First-principles data

When the reaction CH3F* → CH3* + F* on Si-terminated C54-TiSi2(111) is calculated with rev-vdW-DF2 (remark: this method missed its lab check), the barrier height from the adsorbed reactant to the transition state is 0.85 eV and the E_TS − E(gas-phase reactant) is 0.66 eV.
When the decomposition of adsorbed CH₄ to adsorbed CH₃ and adsorbed H on the silicon-terminated (101̄1) face of hexagonal MoSi₂ is calculated with RPBE//rev-vdW-DF2, the barrier height from the adsorbed reactant to the transition state is 1.78 eV and the E_TS − E(gas-phase reactant) is 1.84 eV.
We ran RPBE//rev-vdW-DF2 on the ring-opening step cyclo[CCCHCHCH]* → CCHCHCHC* on the Al-terminated Al₃Ti(110) surface (remark: the top lies below the separated reactants or products) and found that its barrier height from the adsorbed reactant to the transition state is 0.56 eV.
When the elementary step CH₂CNCH₂* + * → CH₂CN* + CH₂* on Cu(111) is calculated with RPBE//rev-vdW-DF2, the barrier height from the adsorbed reactant to the transition state is 1.28 eV.
When the surface reaction CH₂NC* → CHNC* + H* on the Ni-terminated δ-Ni₂Si(100) surface (axes b < a < c) is calculated with optB88-vdW//rev-vdW-DF2 (remark: the same calculation in rev-vdW-DF2 missed its lab check), the barrier height from the adsorbed reactant to the transition state is 0.87 eV.
When surface scission of the Al–CH₃CH(CH₂)CH₃ bond, Al(CH₃CH(CH₂)CH₃)* → Al* + CH₃CH(CH₂)CH₃*, on NiAl(110) with mixed Al/Ni termination is calculated with RPBE//rev-vdW-DF2 (remark: the saddle has no imaginary mode on a rigid slab), the barrier height from the adsorbed reactant to the transition state is 1.90 eV.
When the F-transfer step from adsorbed MoF₆ to the Mo(110) surface, MoF₆* → MoF₅* + F* is calculated with RPBE//rev-vdW-DF2 (remark: an adsorbed state has a lower form, perhaps behind a barrier; the saddle is mainly another motion than the bond's breaking), the barrier height from the adsorbed reactant to the transition state is 0.30 eV.
When the H-transfer step from adsorbed Rh(C₂H₅)Cl₂ to the Rh(111) surface, Rh(C₂H₅)Cl₂* → Rh(C₂H₄)Cl₂* + H* is calculated with rev-vdW-DF2 (remark: this method missed its lab check), the barrier height from the adsorbed reactant to the transition state is 0.58 eV.